DFT results

At the r2SCAN level, Sc$_{2}$N in R$\bar{3}$m, rhombohedral shows a volume of 16.0 Å³/atom.
At the r2SCAN level, Sc$_{4}$Se$_{4}$S in I4/m, tetragonal shows a volume of 21.6 Å³/atom.
At the r²SCAN+rVV10 level, NbSbO$_{4}$ in Cc, monoclinic shows an energy above competing phases of 7 meV/atom.
According to a learned potential, on a structure that the potential relaxed and DFT didn't, HfNbSb in Pnma, orthorhombic has a volume by a learned potential, on a structure that it relaxed and DFT didn't of 20.27 Å³ per atom, a formation energy by a learned potential, on a structure that it relaxed and DFT didn't of -0.542 eV per atom and an energy above rivals by a learned potential, on a structure that it relaxed and DFT didn't of -19 meV per atom.
According to r2SCAN, Lu$_{4}$N$_{3}$ in Pm$\bar{3}$m, cubic has a width of the hyperbolic range of photon energy of 0.00 eV, a least plasma energy over polarisations of 3.32 eV and a plasmonic quality −ε1/ε2 at 633 nm of 0.00.
According to r²SCAN+rVV10, Cs$_{3}$LaI$_{4}$Br$_{2}$ in P4$_{2}$/m, tetragonal has a calculated least direct gap of 3.89 eV.
At the r²SCAN+rVV10 level, Sr$_{3}$CaBr$_{8}$ in Pm$\bar{3}$m, cubic shows a formation energy of -2.35 eV/atom.
At the r2SCAN level, TaVH$_{4}$ in R$\bar{3}$m, rhombohedral shows a density of 9.12 g/cm³, a cohesive energy of 3.86 eV/atom and a states at Fermi level of 0.337 per eV per atom.